Calculated properties

With HSE03, we obtain for InGa2AlSb4 [Cm] (remark: doubtful: it includes the strain energy of another functional's geometry) an energy of mixing from Ga3AlSb4 and In3AlSb4 in the Cm structure of 7.771 meV/atom. Calculations on indium gallium aluminum antimonide (In2GaAlSb4) [Cm] with HSE03 (remark: doubtful: it includes the strain energy of another functional's geometry) yield an energy of mixing from Ga3AlSb4 and In3AlSb4 in the Cm structure of 4.049 meV/atom.